[r2SCAN] Lu2Cu2O5 (Pna21), (110) surface: ionization potential = 4.24 eV
[r2SCAN] trirutile-type Bi₂MgO₆(2 1 3) surface: ionization potential = 6.30 eV
[r²SCAN+rVV10] AgCdGaTe₃(1 3 0) surface (C222₁, no. 20): ionization potential = 5.33 eV
[r²SCAN+rVV10] Ba₂SiS₄(0 0 1) surface (Pnma, no. 62): ionization potential = 4.72 eV
[r2SCAN] YAgO2 (P63/mmc), (10-10) surface: ionization potential = 5.30 eV
[r2SCAN] LuZn₃N₃(101̄0) surface (P6₃/mmc, no. 194): ionization potential = 3.99 eV
[r²SCAN+rVV10] CdBeTe₂(1 0 2) surface (I4̄2d, no. 122): ionization potential = 5.55 eV
[r2SCAN] K₂SnSe₃(1 0 1) surface (P1̄, no. 2): ionization potential = 5.15 eV
[r2SCAN] KAsO3 (P212121), (001) surface: ionization potential = 6.79 eV
[r2SCAN] Mg3ZnS4 (Pmn21), (010) surface: ionization potential = 6.63 eV
[r²SCAN+rVV10] Ag₂HgGeTe₄(0 0 1) surface (I4̄2m, no. 121): ionization potential = 5.06 eV
[r2SCAN] MgNb2O6 (P21/c), (110) surface: ionization potential = 7.80 eV
[r²SCAN+rVV10] CaSnSe₂(1 1 0) surface (P4/mmm, no. 123): ionization potential = 3.58 eV
[r2SCAN] Ba₃(AsO₄)₂(0001) surface (R3̄m, no. 166): ionization potential = 4.88 eV
[r2SCAN] TiGe₂O₆(1 1 0) surface (C2/c, no. 15): ionization potential = 7.91 eV
[r2SCAN] Sr₃AlHO₄(1 0 1) surface (I4/mcm, no. 140): ionization potential = 4.95 eV